* MgV2HfO6 (space group R3), Zr_Hf, 1-in-4 replacement: r2SCAN unit cell dimension a 5.160 Å, c-axis length 13.93 Å, mean distance between the dopant and its 6 nearest neighbours 2.115 Å, volume change per atom 0.081 %
* InSbSSe2 (space group P3m1): r2SCAN+D3(BJ) unit cell dimension a 3.944 Å, c-axis length 9.402 Å, volumetric mass density 5.593 g cm⁻³, average nearest-neighbour interatomic distance 2.726 Å, average layer spacing d_avg 9.402 Å
* lapieite (CuNiSbS3): r2SCAN+rVV10 atomic volume 18.3 Å³ per atom
* Zr3Te2 (space group I4/mmm), V_Zr⁰ (13-fold site), supercell of 25 atoms, under zirconium-rich conditions: mBEEF (remark: doubtful: it includes the strain energy of another functional's geometry) energy of formation 2.39 eV